Computed values

[PBEsol + Kubo-Greenwood] Ir (space group Fm-3m), randomly placed I atoms on Ir sites, 5.8 per 100 lattice sites, atoms at rest, averaged over directions: residual (zero-temperature) resistivity = 30.0 uOhm cm, ratio of residual resistivity ρ0 to defect content = 5.2 μΩ cm per % of sites
[LAK on r2SCAN geometries] am-Ga₂O₃, Ga atom (neighbours O at 1.95, 2.00, 2.09, 2.32 and 2.34 Å; H at 1.55 Å; nearest metal Ga at 3.07 Å; 1.55 Å from the defect) at interstitial H (charge -1; as H on metal; nearest metals Ga at 1.6 Å, Ga at 2.8 Å, Ga at 2.9 Å, Ga at 3.0 Å and Ga at 3.2 Å) (remark: such values missed their lab check; a learned potential made the glass; usually not the lowest form at this charge): quadrupole interaction constant C_Q of the ⁷¹Ga nucleus = -37.5 MHz, EFG tensor asymmetry = 0.49
[PBEsol on HSE06 geometries] rutile (titania), substitutional Ga impurity at the Ti site next to the O vacancy, charge 0, spin 1/2, about C1 symmetry, nucleus: O with 3 Ti at 1.85 to 2.02 Å, 2.02 Å from the atom with the most spin (remark: the defect's images may have set the spin's place): ¹⁷O hyperfine coupling (Axx + Ayy + Azz)/3 = 4.24 MHz, anisotropic ¹⁷O hyperfine coupling constant b (A∥ = a + 2b) = -2.03 MHz, e²qQ/h for ¹⁷O = 0.92 MHz, net unpaired spin inside the atomic Voronoi polyhedron = 0.012 electrons
[hybrid DFT (HSE06)] In dangling bond (backed by two As and two O) near the Al₂O₃/In-terminated InAs(001) interface, 1.0 Å into the InAs from interface 1, the upper cation-terminated (001) face of InAs against Al2O3, total charge 0, reaction: In• + H2O → In-OH + H (remark: one path at one site in one model; the released atom ends up bonded, not free; the end is hardly a minimum; the climb out of an intermediate well exceeds this barrier; more than one step, with one saddle converged; not checked against measurements): ETS − EFS = 0.02 eV